Calculated properties

high-pressure clinoenstatite (MgSiO3) (space group C2/c), O vacancy, site 8f at 0.12 0.27 0.13 | r²SCAN with HSE06 band edges (remark: further charges may be stable) | (0/2+) CTL above the VBM 2.91 eV | (0/2+) CTL below the CBM 3.73 eV
spinel Sn3N4 (space group Fd-3m), Nd incorporated on the Sn sublattice, site 8a at 0.12 0.12 0.12 | r²SCAN with HSE06 band edges (remark: 4f levels left out) | (−/0) CTL above the VBM 0.07 eV | (−/0) CTL below the CBM 1.56 eV
Li4GeO4 (space group Cmcm), point defect Al(Ge) | r²SCAN with HSE06 band edges (remark: further charges may be stable) | (−/0) CTL above the VBM 2.37 eV | (−/0) CTL below the CBM 3.82 eV
orthorhombic ZnSb, point defect Se(Sb), defect formation energy minimized over growth conditions | r²SCAN with HSE06 band edges | formation energy for EF in the middle of the band gap 1.44 eV
Ca3Bi2Te6 (space group R-3m) | r²SCAN+rVV10 | exfoliation energy per unit area 18.2 meV Å⁻² | per-atom exfoliation energy 28 meV per atom | ionisation energy I of the free-standing layer 5.79 eV
Rb2BeF4 (space group Pnma), (010) surface, ending in F over Rb2BeF2 | DFT-r2SCAN | specific surface energy 0.33 J/m^2
Zn3BeS4(110) surface (space group P-43m), outermost layer ZnBeS2, subsurface S, from the bulk band edges | DFT-r2SCAN | EA 3.09 eV
diamond cubic Si (space group Fd-3m), N(Si)–Sn(Si) center | DFT-HSE06 | Eb ((N(Si)–Sn(Si))^{+} formed from N(Si)^{+} + Sn(Si)^{0}, positive means attraction) 0.64 eV | Eb ((N(Si)–Sn(Si))^{0} formed from N(Si)^{0} + Sn(Si)^{0}, positive means attraction) 0.41 eV | Eb ((N(Si)–Sn(Si))^{-} formed from N(Si)^{-} + Sn(Si)^{0}, positive means attraction) 0.37 eV
Na4SnO4 (space group P-1), (010) surface, ending in O over O and 2 Na | DFT-r2SCAN | outward displacement of the outermost O atoms relative to the slab centre -0.17 Å
YIn(BO3)2 (space group R-3), (10-14) surface, ending in O over O and YInB2O2 | DFT-r2SCAN | occupied surface-state level above the bulk VBM 0.48 eV | bulk CBM minus lowest unoccupied surface-state energy 0.31 eV | average surface stress (fxx + fyy)/2 (positive in tension) 1.6 N/m
Ge2SiS4 (space group P2_1/c), point defect N(S), 4e position (0.19, 0.62, 0.71), grown under conditions most conducive to this defect | r²SCAN+rVV10 with HSE06 band edges | E_f(q = +1, EF = E_VBM) 1.97 eV | E_f(q = 0, EF = E_VBM) 2.18 eV | E_f(q = -1, EF = E_VBM) 3.09 eV
ZnInVF6 (space group C2), (001) surface, ending in half a plane of In over 3 F | r²SCAN+U | outward displacement of the outermost In atoms relative to the slab centre -0.41 Å